First-principles data

- MgZrIrIn in F-43m, +3% uniaxial strain along [110], other dimensions held: HISS theoretical lowest direct band-gap energy E_dir 1.848 eV
- rhombohedral LuScB2O6 in R-3, no. 148, under uniaxial strain of +0.5% in the [0001] direction: r²SCAN theoretical lowest direct band-gap energy E_dir 5.021 eV